Computed values

MACE-MPA-0 (machine-learned potential) predicts that bismuth nickelate (space group R3c) (under biaxial strain of +1.6% in the (0001) plane) (remark: doubtful: it relaxed to a cell whose proportions differ from the given one's by over 8%) has a mean atomic volume of 13 Å³ per atom. r2SCAN+rVV10 predicts that TaReS2Se2 (space group P3m1) has an enthalpy of formation of -0.7 eV per atom. MACE-MPA-0+D3(BJ) (machine-learned potential) gives Rb2PtCl4 (space group P4/mmm) (+1% uniaxial strain along [110]) a mean atomic volume of 32 Å³ per atom. WC predicts that hematite (ferric oxide) (ferromagnetically ordered) has a net magnetic moment μ of 1.4 μ_B/atom. When Fe2O3 (α (hematite), R-3c) is measured, the saturation moment per atom is 0.002 μB (in a saturating field, along perpendicular to [111], weak ferromagnetic moment of canted antiferromagnet). PBEsol gives ZnIn2Se4 (space group I-4) (+1% biaxial strain in the (001) plane) a lowest ω_opt(Γ) (< 0 if imaginary) of 65.30 cm⁻¹. MACE-MPA-0 (machine-learned potential) predicts that Ni3AlBi (space group P-6m2) has an incompressibility of 119 GPa. mBJ gives Zn6Te5S (space group P31m) a hole conductivity effective mass (directional harmonic mean) of 0.391 mₑ. r2SCAN predicts that LaYAl2O6 (space group R32) (+2% [0001] uniaxial strain) has a strain energy of 4.578 meV atom⁻¹ and a uniaxial stress (tension positive) of 7.154 GPa. PBE gives W3MoGe2Si6 (space group C2/m) (under biaxial strain of -1% in the (100) plane) a calculated energy gap of 0.0 eV. PBEsol gives Mg7La (space group P4/mmm) (+2% biaxial strain in (001), no Poisson relaxation) a lowest ω_opt(Γ) (< 0 if imaginary) of 58.16 cm⁻¹. PBEsol predicts that MnCoGe (space group P6_3/mmc) (under biaxial strain of +2% in the (0001) plane) has an out-of-plane strain ε_⊥ for the (0001) orientation of -0.931 %. LDA predicts that Hg2STe (space group P3m1) (on the lattice of Cd2STe) has a calculated energy gap of 0.0 eV.